| Crystal | Space group | Case | Theory | Remark | Result |
|---|---|---|---|---|---|
| Hf2MgC | R3m, #160 | - | DFT (r2SCAN) | - | volume 18.2 Å³/atom |
| GaB4P5 | R3m, #160 | H_i (q = 0), supercell size: 30 atoms, reference: pure elements | r2SCAN-L | doubtful: it includes the strain energy of another functional's geometry | defect formation energy 1.86 eV |
| Ga2Ca2Sr | P4/mbm, #127 | (100) facet, 12.3 Å thick film | DFT (PBEsol) | - | work function 2.56 eV |
| In2TeSe | Cm, #8 | 2D slab, 4-layer stack | PBEsol+D3(BJ) | doubtful | ionization energy 5.07 eV |